Simulation summary

r2SCAN+rVV10 predicts that adsorbed HF on clean In$_{0.5}$Ga$_{0.5}$As(110) (intact molecule, surface coverage 0.69 nm^-2) (remark: the alloy is an ordered stand-in) has a shortest bond from adsorbate F to surface In of 2.48 Å and a largest change in F-H bond length on adsorption of 0.045 Å.
r2SCAN+rVV10 predicts that fluorine atom adsorbed on the clean (110) facet of InP (coverage of 0.68 nm⁻²) has a shortest bond from adsorbate F to surface In of 1.98 Å.
r2SCAN+rVV10 predicts that adsorbed WF$_{6}$ on hydroxylated bixbyite-type In$_{2}$O$_{3}$(111), 3.4 bridging OH/nm² (intact molecule, surface coverage 0.56 nm^-2) (remark: at best metastable, as a reacted form is lower in r2SCAN+rVV10; a bond of the surface opens) has a shortest bond from adsorbate F to surface In of 2.19 Å, a shortest bond from adsorbate W to surface O of 1.83 Å, a shortest hydrogen bond (O-H···F, from the surface's H to the acceptor) of 1.96 Å and a largest change in W-F bond length on adsorption of 0.218 Å.